Relaxed structures from a DFT study of P on Ge's site next to a vacancy of Ge in Ge (Fd-3m)

They can include metastable forms and reference structures, such as a clean host or a free molecule. Learned potentials proposed many of the starting structures, and made any amorphous part.

A periodic cell (Ge254P, net moment 1 μB), relaxed in r2SCAN:
255
Lattice="-11.352 11.352 11.352 11.352 -11.352 11.352 11.352 11.352 -11.352" pbc="T T T"
Ge 8.515 8.516 -8.516
Ge 7.093 7.097 -7.094
Ge 9.937 9.935 -7.101
Ge 7.097 12.768 -7.098
Ge 14.187 5.681 -5.682
Ge 5.673 8.514 -5.674
Ge 11.345 8.51 -5.68
Ge 8.517 11.351 -5.678
Ge 5.677 14.186 -5.678
Ge 12.766 4.259 -4.26
Ge 4.255 7.095 -4.256
Ge 9.919 7.085 -4.258
Ge 15.607 7.094 -4.259
Ge 7.097 9.933 -4.257
Ge 12.768 9.929 -4.257
Ge 4.257 12.769 -4.258
Ge 7.095 15.604 -4.253
Ge 5.641 5.632 -2.854
Ge 14.186 2.84 -2.837
Ge 11.341 5.672 -2.839
Ge 17.027 5.674 -2.841
Ge 2.837 8.516 -2.838
Ge 8.499 8.499 -2.835
Ge 14.187 8.512 -2.838
Ge 11.35 11.346 -2.835
Ge 5.684 11.351 -2.831
Ge 2.837 14.187 -2.838
Ge 5.671 17.024 -2.841
Ge 2.825 19.849 -2.826
Ge 1.456 1.531 -1.457
Ge 4.14 4.236 -1.457
Ge 9.915 4.247 -1.429
Ge 15.608 4.258 -1.417
Ge 1.406 7.121 -1.407
Ge 7.067 7.068 -1.428
Ge 12.767 7.094 -1.415
Ge 4.258 9.935 -1.418
Ge 9.93 9.925 -1.413
Ge 1.417 12.769 -1.418
Ge 7.112 12.769 -1.401
Ge 4.261 15.604 -1.416
Ge 1.413 18.428 -1.414
Ge 5.625 2.825 -0.066
Ge 11.339 2.836 -0.01
Ge 17.027 2.831 -0.007
Ge -0.004 2.863 0.003
Ge 2.81 5.691 0.005
Ge 8.504 5.67 -0.009
Ge 14.187 5.679 0.005
Ge -0.009 8.531 0.008
Ge 5.676 8.51 -0.002
Ge 11.354 8.516 0.01
Ge 8.541 11.349 0.029
Ge 2.84 11.353 0.001
Ge -0.003 14.188 0.002
Ge 5.685 14.187 0.009
Ge 2.837 17.019 0.004
Ge 0.004 19.866 -0.005
Ge -1.414 1.421 1.413
Ge 4.251 1.419 1.404
Ge 9.884 1.418 1.371
Ge 15.607 1.416 1.415
Ge 7.062 4.245 1.377
Ge 18.443 4.247 1.414
Ge 1.409 4.27 1.432
Ge 12.765 4.255 1.416
Ge -1.42 7.095 1.419
Ge 4.253 7.096 1.417
Ge 9.93 7.093 1.418
Ge 1.419 9.94 1.423
Ge 7.101 9.931 1.423
Ge -1.425 12.77 1.424
Ge 4.259 12.77 1.423
Ge 1.416 15.603 1.424
Ge -1.419 18.449 1.418
Ge 0.006 0.002 2.828
Ge 5.67 0.003 2.828
Ge 11.322 -0.003 2.81
Ge 17.029 -0.001 2.834
Ge -2.835 2.836 2.834
Ge 2.838 2.838 2.831
Ge 8.489 2.837 2.811
Ge 14.185 2.833 2.833
Ge -0.006 5.681 2.849
Ge 5.672 5.671 2.825
Ge 11.35 5.676 2.837
Ge 17.027 5.66 2.831
Ge -2.836 8.507 2.835
Ge 2.835 8.515 2.839
Ge 8.524 8.517 2.842
Ge -0.001 11.353 2.839
Ge 5.679 11.351 2.84
Ge -2.847 14.187 2.846
Ge 2.837 14.186 2.842
Ge -0.004 17.028 2.839
Ge 14.186 -2.853 2.852
Ge 12.752 1.417 4.239
Ge 9.921 4.255 4.243
Ge -4.243 7.063 4.242
Ge 1.418 18.456 4.246
Ge 12.779 -4.284 4.285
Ge 4.259 -1.42 4.252
Ge 9.928 -1.421 4.25
Ge 15.608 -1.419 4.254
Ge 1.424 1.416 4.253
Ge 7.091 1.417 4.25
Ge -1.415 4.247 4.26
Ge 4.257 4.255 4.253
Ge 15.604 4.252 4.256
Ge 1.42 7.096 4.262
Ge 7.098 7.092 4.251
Ge 12.777 7.098 4.263
Ge -1.415 9.927 4.253
Ge 4.257 9.933 4.259
Ge 9.953 9.94 4.27
Ge -4.28 12.782 4.28
Ge 1.414 12.772 4.262
Ge 7.101 12.769 4.26
Ge -1.429 15.608 4.26
Ge 4.256 15.614 4.251
Ge -5.648 8.48 5.647
Ge 5.677 -2.841 5.674
Ge 11.353 -2.842 5.675
Ge 2.839 -0.003 5.673
Ge 8.511 -0.001 5.672
Ge 14.182 -0.001 5.667
Ge 0.006 2.831 5.676
Ge 5.678 2.84 5.673
Ge 11.342 2.835 5.666
Ge -2.832 5.66 5.676
Ge 2.84 5.674 5.676
Ge 8.522 5.685 5.672
Ge 14.193 5.672 5.68
Ge 0 8.513 5.677
Ge 5.677 8.511 5.674
Ge 11.387 8.539 5.685
Ge -2.846 11.336 5.656
Ge 2.835 11.351 5.679
Ge 8.523 11.355 5.682
Ge -0.009 14.188 5.68
Ge 5.678 14.192 5.673
Ge -2.864 17.013 5.676
Ge -5.796 14.003 5.795
Ge 9.934 -4.255 7.098
Ge 7.092 -1.419 7.094
Ge 12.769 -1.417 7.093
Ge -1.416 1.416 7.096
Ge 4.256 1.421 7.095
Ge 9.928 1.418 7.092
Ge 1.416 4.258 7.095
Ge 7.1 4.263 7.095
Ge 12.767 4.252 7.09
Ge -7.092 7.1 7.091
Ge -1.431 7.1 7.091
Ge 4.258 7.094 7.096
Ge 9.953 7.109 7.097
Ge -4.297 9.948 7.075
Ge 1.415 9.932 7.099
Ge 7.1 9.931 7.092
Ge -1.44 12.765 7.085
Ge 4.256 12.773 7.095
Ge -4.316 15.556 7.057
Ge 12.807 -7.116 7.211
Ge -5.916 11.438 8.201
Ge 8.52 -8.514 8.513
Ge 11.346 -5.661 8.541
Ge 8.512 -2.837 8.516
Ge 5.672 -0.001 8.516
Ge 11.35 0.001 8.511
Ge -2.834 2.833 8.518
Ge 2.836 2.84 8.517
Ge 8.509 2.834 8.514
Ge -0.006 5.679 8.516
Ge 5.681 5.681 8.516
Ge 11.347 5.667 8.514
Ge -2.86 8.524 8.505
Ge 2.837 8.512 8.516
Ge 8.534 8.53 8.514
Ge 5.678 11.348 8.512
Ge -0.01 11.356 8.507
P -8.465 14.15 8.464
Ge -2.873 14.186 8.493
Ge -4.398 12.751 9.781
Ge 9.919 -7.082 9.942
Ge 7.089 -4.256 9.931
Ge 4.252 -1.42 9.936
Ge 9.928 -1.412 9.932
Ge 1.42 1.415 9.938
Ge 7.089 1.42 9.937
Ge -1.417 4.255 9.938
Ge 4.259 4.259 9.937
Ge 9.927 4.251 9.935
Ge -4.264 7.098 9.926
Ge 1.414 7.094 9.936
Ge 7.105 7.104 9.933
Ge -1.44 9.94 9.919
Ge 4.256 9.929 9.935
Ge -7.09 9.978 9.851
Ge 9.966 9.958 9.926
Ge 1.413 12.767 9.931
Ge 7.098 12.768 9.927
Ge -5.686 8.539 11.316
Ge -0.011 8.516 11.349
Ge -8.505 11.383 11.296
Ge -2.919 11.361 11.272
Ge 8.523 11.354 11.345
Ge 8.502 -5.671 11.357
Ge 5.674 -2.839 11.351
Ge 2.844 0.004 11.361
Ge 8.512 0.001 11.352
Ge 0.009 2.836 11.364
Ge 5.671 2.836 11.36
Ge -2.838 5.676 11.353
Ge 2.838 5.672 11.362
Ge 8.512 5.676 11.355
Ge 5.679 8.51 11.358
Ge 2.834 11.346 11.353
Ge -7.098 7.109 12.75
Ge -4.271 9.94 12.75
Ge -9.927 9.958 12.737
Ge 4.26 -4.252 12.782
Ge 1.432 -1.412 12.791
Ge 7.098 -1.425 12.767
Ge -1.372 1.418 12.819
Ge 4.266 1.413 12.791
Ge 1.428 4.247 12.788
Ge -4.244 4.255 12.782
Ge 7.091 4.256 12.78
Ge -1.419 7.093 12.773
Ge 4.257 7.085 12.784
Ge 1.412 9.925 12.773
Ge 7.1 9.935 12.766
Ge 2.846 -2.828 14.211
Ge 5.696 -0.015 14.197
Ge -2.812 2.837 14.214
Ge 2.858 2.835 14.224
Ge -5.673 5.685 14.181
Ge 0.008 5.67 14.199
Ge 5.675 5.661 14.215
Ge -8.515 8.53 14.169
Ge -2.843 8.517 14.179
Ge 0.079 0.009 14.27
Ge 4.277 -1.404 15.648
Ge -1.378 4.245 15.641
Ge -4.252 7.092 15.605
Ge 1.57 1.399 15.748
Ge 4.294 4.204 15.667
Ge -2.826 5.671 17.031
Ge 0.065 2.825 17.078
Ge 2.853 5.632 17.062
Ge 3.149 0.085 17.266
Ge 1.5 -1.374 18.441
Ge -4.254 4.255 18.446
Ge -1.405 1.419 18.452
Ge 0.055 0.031 19.856

A periodic cell (Ge254P, charge -1), relaxed in r2SCAN:
255
Lattice="-11.352 11.352 11.352 11.352 -11.352 11.352 11.352 11.352 -11.352" pbc="T T T"
Ge 8.515 8.52 -8.516
Ge 7.101 7.101 -7.102
Ge 9.94 9.937 -7.102
Ge 7.098 12.768 -7.099
Ge 8.491 5.671 -5.669
Ge 14.185 5.681 -5.682
Ge 5.677 8.512 -5.678
Ge 11.352 8.517 -5.678
Ge 8.518 11.351 -5.677
Ge 5.678 14.185 -5.679
Ge 4.257 7.093 -4.258
Ge 9.925 7.094 -4.267
Ge 15.607 7.094 -4.259
Ge 7.097 9.932 -4.258
Ge 4.259 12.769 -4.26
Ge 7.097 15.603 -4.253
Ge 5.658 5.623 -2.877
Ge 14.183 2.842 -2.839
Ge 11.334 5.673 -2.841
Ge 2.841 8.517 -2.842
Ge 8.503 8.499 -2.836
Ge 14.187 8.512 -2.837
Ge 11.354 11.347 -2.833
Ge 5.687 11.351 -2.831
Ge 2.839 14.186 -2.84
Ge 5.672 17.024 -2.842
Ge 2.813 19.831 -2.813
Ge 1.454 1.526 -1.455
Ge 4.147 4.239 -1.47
Ge 9.899 4.239 -1.443
Ge 15.608 4.259 -1.418
Ge 1.408 7.124 -1.409
Ge 7.064 7.065 -1.436
Ge 12.764 7.092 -1.416
Ge 4.259 9.936 -1.418
Ge 9.932 9.925 -1.412
Ge 1.419 12.772 -1.42
Ge 7.117 12.768 -1.398
Ge 4.263 15.603 -1.415
Ge 1.408 18.413 -1.409
Ge 5.622 2.822 -0.079
Ge 11.331 2.838 -0.018
Ge 17.028 2.83 -0.01
Ge -0.003 2.861 0.002
Ge 2.816 5.691 -0.004
Ge 8.503 5.671 -0.015
Ge 14.187 5.681 0.005
Ge -0.008 8.532 0.007
Ge 5.68 8.51 -0.006
Ge 11.357 8.519 0.014
Ge 2.84 11.354 0.001
Ge 8.551 11.351 0.036
Ge -0.002 14.184 0.002
Ge 5.687 14.187 0.01
Ge 2.836 17.01 0.009
Ge 0.003 19.861 -0.004
Ge -1.413 1.422 1.412
Ge 4.251 1.417 1.397
Ge 9.873 1.416 1.356
Ge 15.606 1.416 1.413
Ge 7.06 4.243 1.367
Ge 18.445 4.247 1.411
Ge 1.413 4.271 1.426
Ge 12.76 4.254 1.412
Ge -1.42 7.098 1.419
Ge 4.254 7.098 1.413
Ge 9.929 7.091 1.415
Ge 1.416 9.944 1.425
Ge 7.103 9.931 1.423
Ge -1.427 12.78 1.426
Ge 4.259 12.77 1.424
Ge 1.415 15.6 1.427
Ge -1.419 18.45 1.418
Ge 0.007 0.003 2.828
Ge 5.671 0.003 2.823
Ge 11.315 -0.001 2.8
Ge 17.028 -0.001 2.833
Ge -2.834 2.836 2.833
Ge 2.841 2.839 2.826
Ge 8.488 2.838 2.806
Ge 14.183 2.834 2.83
Ge -0.003 5.681 2.845
Ge 5.674 5.671 2.82
Ge 11.351 5.678 2.836
Ge 17.028 5.659 2.828
Ge -2.838 8.51 2.837
Ge 2.835 8.516 2.837
Ge 8.529 8.519 2.842
Ge -0.008 11.356 2.84
Ge 5.681 11.351 2.841
Ge 2.834 14.183 2.846
Ge -0.004 17.026 2.841
Ge -2.854 14.179 2.853
Ge 4.262 -1.42 4.249
Ge 9.929 -1.421 4.248
Ge 7.091 1.418 4.247
Ge 12.749 1.416 4.234
Ge 9.92 4.255 4.239
Ge -4.241 7.058 4.24
Ge 7.099 7.092 4.248
Ge 1.418 18.457 4.244
Ge 12.787 -4.287 4.287
Ge 15.609 -1.42 4.254
Ge 1.428 1.417 4.25
Ge -1.412 4.247 4.258
Ge 4.258 4.257 4.251
Ge 15.604 4.251 4.254
Ge 1.417 7.1 4.262
Ge 12.777 7.099 4.263
Ge -1.429 9.938 4.259
Ge 4.257 9.934 4.259
Ge 9.961 9.94 4.27
Ge 1.409 12.772 4.265
Ge 7.104 12.77 4.26
Ge -4.315 12.851 4.314
Ge -1.434 15.616 4.256
Ge 4.256 15.612 4.254
Ge -5.645 8.473 5.645
Ge -2.871 11.36 5.642
Ge 5.679 -2.841 5.673
Ge 11.357 -2.842 5.671
Ge 2.845 0 5.673
Ge 8.511 -0.001 5.67
Ge 14.182 -0.001 5.664
Ge 0.009 2.83 5.675
Ge 5.678 2.84 5.672
Ge 11.341 2.835 5.664
Ge -2.829 5.659 5.675
Ge 2.839 5.676 5.674
Ge 8.518 5.68 5.673
Ge 14.193 5.672 5.679
Ge -0.007 8.518 5.675
Ge 5.678 8.511 5.672
Ge 11.38 8.528 5.69
Ge 2.833 11.352 5.679
Ge 8.528 11.355 5.68
Ge -0.019 14.191 5.678
Ge 5.679 14.192 5.673
Ge -5.909 13.929 5.908
Ge -4.333 15.55 6.99
Ge 7.101 -7.095 7.093
Ge 9.938 -4.254 7.097
Ge 1.422 -1.418 7.093
Ge 7.093 -1.418 7.094
Ge 12.769 -1.416 7.092
Ge -1.414 1.416 7.097
Ge 4.258 1.423 7.096
Ge 9.927 1.418 7.092
Ge 1.417 4.259 7.095
Ge 7.097 4.26 7.095
Ge 12.767 4.251 7.088
Ge -7.094 7.1 7.093
Ge -1.434 7.103 7.092
Ge 4.258 7.094 7.096
Ge 9.947 7.101 7.096
Ge 1.412 9.933 7.1
Ge 7.102 9.932 7.09
Ge -4.307 9.955 7.066
Ge -1.452 12.767 7.083
Ge 4.255 12.775 7.093
Ge 1.409 15.611 7.09
Ge 12.822 -7.113 7.204
Ge -5.987 11.402 8.175
Ge 5.677 -5.676 8.511
Ge 11.355 -5.661 8.535
Ge 8.514 -2.836 8.516
Ge 5.672 0 8.518
Ge 11.35 0.002 8.511
Ge -2.831 2.834 8.52
Ge 2.838 2.842 8.519
Ge 8.506 2.831 8.517
Ge -0.006 5.681 8.516
Ge 5.681 5.681 8.518
Ge 11.342 5.658 8.515
Ge -2.87 8.533 8.498
Ge 2.836 8.512 8.516
Ge 8.533 8.528 8.514
Ge -0.017 11.36 8.502
Ge 5.678 11.352 8.506
P -8.47 14.144 8.469
Ge -2.901 14.199 8.465
Ge -4.433 12.747 9.737
Ge 9.925 -7.081 9.938
Ge 7.089 -4.252 9.934
Ge 4.251 -1.419 9.939
Ge 9.926 -1.408 9.935
Ge 1.423 1.415 9.942
Ge 7.086 1.42 9.942
Ge 9.924 4.248 9.936
Ge -1.413 4.254 9.943
Ge 4.261 4.259 9.942
Ge -4.264 7.099 9.926
Ge 1.415 7.092 9.939
Ge 7.107 7.105 9.933
Ge -1.445 9.942 9.915
Ge 4.258 9.934 9.929
Ge -7.094 9.954 9.862
Ge 9.966 9.956 9.926
Ge 1.409 12.767 9.928
Ge 7.101 12.769 9.923
Ge -2.94 11.368 11.247
Ge -5.691 8.528 11.324
Ge -0.015 8.519 11.346
Ge 2.832 11.347 11.349
Ge -8.506 11.374 11.296
Ge 8.523 11.355 11.344
Ge 8.506 -5.671 11.354
Ge 5.676 -2.834 11.358
Ge 2.849 0.008 11.368
Ge 8.511 0.004 11.359
Ge 0.017 2.838 11.371
Ge 5.673 2.839 11.37
Ge -2.837 5.678 11.352
Ge 2.84 5.673 11.368
Ge 8.51 5.674 11.355
Ge 5.677 8.517 11.351
Ge -4.271 9.94 12.742
Ge -9.927 9.956 12.737
Ge 4.259 -4.249 12.785
Ge 1.436 -1.41 12.796
Ge 7.092 -1.414 12.78
Ge -1.357 1.416 12.83
Ge 4.268 1.415 12.803
Ge 1.442 4.239 12.804
Ge -4.24 4.255 12.783
Ge 7.095 4.264 12.785
Ge -7.097 7.1 12.756
Ge -1.416 7.091 12.774
Ge 4.266 7.094 12.777
Ge 1.411 9.925 12.771
Ge 7.101 9.937 12.763
Ge 2.853 -2.819 14.221
Ge 5.709 0.008 14.221
Ge -2.806 2.838 14.215
Ge -5.674 5.68 14.185
Ge 0.014 5.671 14.2
Ge 5.668 5.672 14.212
Ge -8.515 8.528 14.17
Ge -2.843 8.519 14.174
Ge 2.835 8.499 14.2
Ge 0.104 0.016 14.291
Ge 2.886 2.847 14.252
Ge -1.368 4.243 15.643
Ge -4.249 7.092 15.604
Ge 4.286 -1.397 15.658
Ge 4.361 4.198 15.684
Ge 1.614 1.395 15.783
Ge 2.876 5.623 17.045
Ge -2.821 5.671 17.029
Ge 0.078 2.822 17.081
Ge 3.175 0.05 17.337
Ge 1.49 -1.398 18.445
Ge -1.398 1.417 18.452
Ge 0.055 0.022 19.858
Ge -2.827 2.839 19.862

A periodic cell (Ge254P, charge -1, net moment 2 μB), relaxed in r2SCAN:
255
Lattice="-11.352 11.352 11.352 11.352 -11.352 11.352 11.352 11.352 -11.352" pbc="T T T"
Ge 9.934 9.93 -7.1
Ge 7.095 12.77 -7.095
Ge 14.187 5.681 -5.682
Ge 5.673 8.505 -5.673
Ge 11.34 8.503 -5.677
Ge 8.515 11.349 -5.677
Ge 5.676 14.192 -5.676
Ge 4.255 7.081 -4.255
Ge 9.911 7.072 -4.26
Ge 7.094 9.927 -4.258
Ge 12.764 9.926 -4.258
Ge 4.257 12.771 -4.257
Ge 9.932 12.769 -4.256
Ge 5.644 5.617 -2.856
Ge 14.186 2.838 -2.838
Ge 11.346 5.673 -2.837
Ge 17.027 5.674 -2.841
Ge 2.839 8.508 -2.839
Ge 8.497 8.493 -2.837
Ge 11.347 11.345 -2.835
Ge 5.679 11.35 -2.837
Ge 2.837 14.193 -2.838
Ge 1.455 1.527 -1.455
Ge 4.149 4.221 -1.455
Ge 9.923 4.248 -1.427
Ge 15.607 4.257 -1.418
Ge 1.408 7.11 -1.409
Ge 7.065 7.059 -1.43
Ge 12.768 7.095 -1.417
Ge 4.258 9.93 -1.421
Ge 9.924 9.921 -1.417
Ge 1.418 12.772 -1.418
Ge 7.101 12.77 -1.412
Ge 4.261 15.613 -1.418
Ge 1.427 18.457 -1.427
Ge 5.644 2.82 -0.058
Ge 14.187 -0.007 0.005
Ge 11.346 2.838 -0.002
Ge 17.027 2.835 -0.002
Ge -0.005 2.86 0.004
Ge 2.816 5.68 0.004
Ge 8.508 5.669 -0.006
Ge 14.19 5.679 0.004
Ge -0.006 8.525 0.006
Ge 5.675 8.505 -0.005
Ge 11.353 8.516 0.007
Ge 2.841 11.352 -0.002
Ge 8.524 11.351 0.012
Ge -0.004 14.189 0.004
Ge 5.682 14.192 0.005
Ge 2.837 17.034 -0.002
Ge 0.006 19.871 -0.006
Ge -1.416 1.421 1.416
Ge 4.255 1.42 1.406
Ge 9.912 1.416 1.397
Ge 15.607 1.417 1.419
Ge 7.065 4.246 1.383
Ge 1.408 4.267 1.434
Ge 12.768 4.258 1.419
Ge 18.44 4.255 1.421
Ge -1.422 7.098 1.422
Ge 4.254 7.091 1.416
Ge 9.929 7.093 1.417
Ge 1.42 9.939 1.421
Ge 7.097 9.928 1.418
Ge -1.428 12.773 1.427
Ge 4.259 12.772 1.419
Ge 1.417 15.612 1.419
Ge -1.417 18.45 1.417
Ge 0.004 0 2.829
Ge 5.673 0.002 2.829
Ge 11.34 -0.001 2.827
Ge 17.029 -0.003 2.837
Ge -2.837 2.839 2.837
Ge 2.839 2.836 2.832
Ge 8.497 2.839 2.817
Ge 14.189 2.839 2.838
Ge -0.006 5.682 2.85
Ge 5.675 5.671 2.829
Ge 11.353 5.682 2.841
Ge -2.838 8.514 2.838
Ge 2.837 8.513 2.837
Ge 8.521 8.517 2.841
Ge 0 11.353 2.838
Ge 5.678 11.351 2.837
Ge 2.837 14.191 2.838
Ge -0.007 17.026 2.841
Ge -2.842 19.858 2.841
Ge -2.857 14.177 2.857
Ge 9.924 4.259 4.245
Ge 1.417 18.455 4.245
Ge 4.258 -1.419 4.252
Ge 9.934 -1.424 4.255
Ge 15.61 -1.425 4.258
Ge 1.421 1.418 4.255
Ge 7.094 1.417 4.252
Ge 12.764 1.418 4.251
Ge -1.421 4.255 4.263
Ge 4.258 4.255 4.255
Ge 15.605 4.261 4.259
Ge -4.257 7.091 4.256
Ge 1.42 7.097 4.263
Ge 7.097 7.093 4.252
Ge 12.775 7.109 4.261
Ge -1.416 9.932 4.256
Ge 4.257 9.933 4.257
Ge 9.948 9.938 4.262
Ge -4.296 12.781 4.296
Ge 1.415 12.775 4.259
Ge 7.1 12.769 4.258
Ge -1.433 15.604 4.261
Ge 4.257 15.615 4.251
Ge -4.262 18.431 4.262
Ge 5.677 -2.839 5.673
Ge 11.356 -2.847 5.676
Ge 2.836 -0.004 5.674
Ge 8.515 -0.001 5.673
Ge 14.188 -0.002 5.672
Ge 0.002 2.835 5.677
Ge 5.679 2.839 5.674
Ge 11.347 2.841 5.67
Ge -2.839 5.676 5.677
Ge 2.841 5.674 5.677
Ge 8.524 5.687 5.675
Ge 14.193 5.686 5.681
Ge -5.661 8.524 5.661
Ge 0 8.514 5.677
Ge 5.678 8.513 5.675
Ge 11.391 8.554 5.689
Ge -2.848 11.336 5.661
Ge 2.835 11.352 5.676
Ge 8.522 11.354 5.679
Ge -0.011 14.186 5.681
Ge 5.677 14.191 5.672
Ge -2.879 16.988 5.689
Ge -5.855 13.916 5.855
Ge 4.255 -4.257 7.093
Ge 9.936 -4.261 7.098
Ge 7.095 -1.419 7.094
Ge 12.773 -1.422 7.094
Ge 4.257 1.419 7.096
Ge 9.932 1.42 7.093
Ge -4.26 4.261 7.099
Ge 1.418 4.257 7.096
Ge 7.101 4.263 7.094
Ge 12.77 4.261 7.091
Ge -7.091 7.117 7.09
Ge -1.428 7.103 7.097
Ge 4.259 7.095 7.096
Ge 9.955 7.116 7.092
Ge 1.415 9.935 7.099
Ge 7.1 9.933 7.094
Ge -4.296 9.972 7.105
Ge -1.441 12.766 7.09
Ge 4.256 12.771 7.095
Ge -4.337 15.513 7.057
Ge 1.414 15.61 7.091
Ge 12.807 -7.131 7.203
Ge -5.854 11.53 8.242
Ge 11.348 -5.672 8.536
Ge 2.837 -2.838 8.515
Ge 8.515 -2.839 8.515
Ge 5.676 0 8.516
Ge 11.354 0 8.511
Ge -2.838 2.839 8.515
Ge 2.837 2.838 8.517
Ge 8.513 2.839 8.515
Ge -5.681 5.686 8.51
Ge -0.004 5.679 8.514
Ge 5.682 5.681 8.517
Ge 11.354 5.682 8.515
Ge -8.512 8.54 8.511
Ge -2.857 8.532 8.502
Ge 2.837 8.514 8.515
Ge 8.534 8.53 8.515
Ge 5.677 11.348 8.515
Ge -0.011 11.357 8.51
P -8.467 14.142 8.466
Ge -2.865 14.187 8.511
Ge -7.058 10.012 9.837
Ge -4.336 12.733 9.838
Ge 9.918 -7.085 9.943
Ge 7.088 -4.255 9.932
Ge 4.253 -1.417 9.937
Ge 9.931 -1.413 9.932
Ge 1.418 1.415 9.938
Ge 7.092 1.423 9.937
Ge -1.42 4.258 9.936
Ge 4.261 4.258 9.938
Ge 9.932 4.26 9.935
Ge -4.262 7.109 9.928
Ge 1.417 7.095 9.936
Ge 7.107 7.103 9.935
Ge -1.433 9.937 9.928
Ge 4.257 9.926 9.94
Ge 9.969 9.962 9.922
Ge 1.414 12.767 9.934
Ge 7.097 12.77 9.931
Ge -5.689 8.554 11.312
Ge -8.496 11.383 11.294
Ge -2.879 11.365 11.313
Ge 8.522 11.352 11.347
Ge 8.502 -5.67 11.358
Ge 5.674 -2.838 11.352
Ge 2.841 0.005 11.362
Ge 8.513 0.001 11.352
Ge 0.002 2.838 11.358
Ge 5.671 2.834 11.362
Ge -2.841 5.682 11.35
Ge 2.837 5.673 11.358
Ge 8.511 5.674 11.359
Ge -0.007 8.516 11.35
Ge 5.677 8.503 11.364
Ge -7.092 7.116 12.749
Ge -9.923 9.962 12.735
Ge 4.255 -4.249 12.779
Ge 1.423 -1.415 12.785
Ge 7.095 -1.42 12.767
Ge -1.397 1.416 12.792
Ge 4.261 1.414 12.793
Ge 1.427 4.248 12.781
Ge -4.245 4.259 12.78
Ge 7.09 4.252 12.785
Ge -1.417 7.093 12.775
Ge 4.26 7.072 12.792
Ge -4.262 9.938 12.756
Ge 1.417 9.921 12.78
Ge 7.1 9.93 12.77
Ge 5.674 -5.676 14.19
Ge 2.85 -2.82 14.209
Ge 0.039 0.013 14.23
Ge 5.691 -0.016 14.2
Ge -2.818 2.839 14.207
Ge 2.84 2.835 14.216
Ge 5.663 5.636 14.231
Ge -5.675 5.687 14.179
Ge 0.006 5.669 14.196
Ge -8.516 8.53 14.169
Ge -2.842 8.517 14.183
Ge 2.836 8.493 14.207
Ge 4.246 -1.38 15.648
Ge -1.383 4.246 15.638
Ge -4.252 7.093 15.607
Ge 1.429 7.059 15.638
Ge 1.514 1.381 15.688
Ge 4.295 4.161 15.688
Ge -2.83 5.671 17.028
Ge 0.058 2.82 17.059
Ge 2.856 5.617 17.059
Ge 3.11 0.178 17.206
Ge 1.514 -1.34 18.409
Ge -1.406 1.42 18.449
Ge -4.255 4.255 18.446
Ge 0.058 0.031 19.848
Ge -2.833 2.836 19.865
